Simulation summary

A Br atom (bonded to Si of the surface) of reacted HfBr4 (split into Br3ClHf (with Cl from the slab, with no bond to the surface) and Br (on Si)) on Si(100)-(2×1), with one Cl on each dimer atom (coverage 0.85 per nm²) was studied in PBEsol ΔSCF on r2SCAN+rVV10 geometries (remark: its lab check passed, but had no case like this; other products may be lower), where its Br 3d5/2 BE (vs. E_vac of the adsorbate-free surface, one-point calibration to experiment) equals 74.59 eV. Within DD-PBE0 on HSE06 geometries, a v_Hf-v_O pair in monoclinic HfZrO4 (Pc, monoclinic) (polar orthorhombic phase, Hf and Zr in alternate (001) planes, charge -3, spin 1/2, on the O site with 2 Hf and 1 Zr at a mean 2.11 Å, about C1 symmetry, nucleus: Zr with 7 O at 2.04 to 2.28 Å, 3.55 Å from the atom with the most spin) (remark: hardly checked against measurements for such a metal; much of the isotropic part may be the PAW potential's error; the isotropic part is numerically unsure by about 3 MHz; the orbital term is left out, and may be large; the isotropic part lacks core polarization) is found to have an isotropic hyperfine parameter a for zirconium-91 of -17.9 MHz. The point defect Sb_B in cubic BN (F-43m, cubic) (charge +1, 1 unpaired electron) was studied in HSE06 hybrid DFT (remark: from a small supercell, whose images affect the defect strongly), where its Sb–N distance to the 3 nearest N neighbors equals 1.88 Å, its radial force constant kr between Sb and each of its 3 nearest N neighbours equals 28.9 eV/Å², its Sb–N distance (4th nearest N atom) equals 1.92 Å and its bond-stretching force constant k between Sb and its 4th closest N atom equals 26.5 eV/Å². the reaction CH3NH* → CH2NH* + H* on Si-terminated tetragonal WSi2(112) was studied in harmonic transition-state theory on r2SCAN+rVV10//rev-vdW-DF2 (remark: the same calculation in rev-vdW-DF2 missed its lab check on barriers), where its log10 of the forward rate coefficient in s⁻¹ at 200 °C equals -0.5, its log10 of the forward rate coefficient in s⁻¹ at 300 °C equals 1.6, its log10 of the forward rate coefficient in s⁻¹ at 400 °C equals 3.1 and its log10 kb (s⁻¹ per site, unit coverages) at 300 °C equals 3.3. An O atom (bonded to 3 In and 1 Zn; to 2 In and 1 Zn without the defect; 3.58 Å from the defect) at an O vacancy (charge 0; the missing O was bonded to 3 In and 1 Zn; nearest metals Zn at 1.8 Å, In at 2.1 Å, In at 2.6 Å, In at 2.7 Å and Ga at 3.1 Å) in a-InGaZnO (In:Ga:Zn = 4:2:3) was studied in HSE06 on r2SCAN geometries (remark: such values missed their lab check; a learned potential made the glass), where its NQCC C_Q for ¹⁷O equals -2.23 MHz. interstitial fluorine in amorphous indium gallium zinc oxide (In:Ga:Zn = 2:1:1) (at a site where it rests at charge -1 as a fluoride ion, with F bonded to Ga at 1.99 Å, In at 2.19 Å, Fermi level at the conduction band minimum, against ½F2) was studied in DD-PBE0 (remark: a learned potential made the glass; not checked against measurements; one site in one model), where its formation energy of the defect in the -1 charge state equals -3.32 eV. The point defect Se_O in monoclinic InGaZnO4 (P2/m, monoclinic) (Ga and Zn ordered in rows, charge +1, spin 1/2, on the O site with 2 Ga and 2 Zn at a mean 2.03 Å, about Cs symmetry, nucleus: Zn with 4 O at 1.90 to 2.03 Å and 1 Se at 2.51 Å, 2.51 Å from the atom with the most spin) was studied in DD-PBE0 on HSE06 geometries (remark: this charge is never the stable one; the isotropic part lacks core polarization), where its a_iso(⁶⁷Zn) equals -23.8 MHz and its axial hyperfine parameter b(⁶⁷Zn) (where A∥ = a + 2b) equals 5.34 MHz. Within ωB97M-V//ωB97X-D3(BJ), the gas-phase silylation InCp + SiH4 → In(SiH3) + CpH is found to have a ratio of the Eckart tunneling-corrected to the uncorrected rate constant for the highest TS at 100 °C of 4.9, a ratio of the Eckart tunneling-corrected to the uncorrected rate constant for the highest TS at 200 °C of 2.5, a ratio of the Eckart tunneling-corrected to the uncorrected rate constant for the highest TS at 300 °C of 1.8 and a ratio of the Eckart tunneling-corrected to the uncorrected rate constant for the highest TS at 400 °C of 1.5. the HfCl2(NH2) + NH2 dissociation channel of the isolated HfCl2(NH2)2 molecule was studied in B2GP-PLYP-D3(BJ)//ωB97X-D3(BJ) (remark: not checked against measurements), where its D_0 equals 4.63 eV. Within HSE06 hybrid DFT, the point defect Zn_Ga in zinc-blende GaSb (F-43m, cubic) (with the pure elements as reservoirs) (remark: an unsure finite-size correction; not checked against measurements) is found to have a formation energy for EF in the middle of the band gap of 0.15 eV, a ground-state defect charge for EF − EV = Eg/2 of -1 e and a formation energy at the VBM for charge state -1 of 0.59 eV. A Zn atom (bonded to 4 O; 3.29 Å from the defect) at interstitial H (charge +1; as a hydroxyl; nearest metals Zn at 2.3 Å, In at 2.6 Å, In at 2.8 Å, Ga at 2.8 Å and Zn at 3.3 Å) in a-InGaZnO (In:Ga:Zn = 1:1:2) was studied in r2SCAN meta-GGA (remark: not checked against measurements; a learned potential made the glass; without the cell's charged background, about 0.2 eV higher per unit of positive charge; with the core hole its sign may differ), where its initial-state ΔBE(Zn 1s) vs. the Zn mean in the defect-free film equals 0.08 eV and its Zn 1s binding energy shift in the initial-state approximation, relative to the same atom without the defect equals 0.03 eV. The point defect Ni_Si in orthorhombic RhSi (Pnma, orthorhombic) was studied in PBEsol + defect scattering theory (remark: not checked against measurements; only the initial slope, as a whole at.% may add far less; it's magnetic in only some functionals), where its orientationally averaged specific residual resistivity (dilute limit) equals 247 μΩ cm per at.%.